Simulation summary

Within r2SCAN+U, CrMoF6 (R-3) is found to have an electron density-of-states effective mass of 6.1 m_e, a NC (300 K) of 3.8e+20 cm^-3, a ΔE to next CB (same spin) of 0.00 eV, a spin splitting between the conduction band edges of 0.74 eV, a hole effective mass of 13 m_e and a valence-band density-of-states effective mass of 14 m_e.
Li2Tl2PuS4 (C2/m) was studied in HSE06, where its calculated min. direct gap equals 1.83 eV.
Tl2ZnVF6 (#225) was studied in r2SCAN+U, where its average volume per atom equals 14.4 Å³ per atom.
Ag6Au5Zn (#71) was studied in r²SCAN, where its unscreened Drude ħω_p equals 7.97 eV, its minimum unscreened plasma energy over polarizations equals 7.64 eV, its Q_LSP (−ε′/ε″) at 633 nm equals 5.6, its solar absorptance at zero transmittance equals 15 %, its luminous transmittance T_lum for a 10 nm thin film equals 55 % and its width of the hyperbolic frequency range equals 0.00 eV.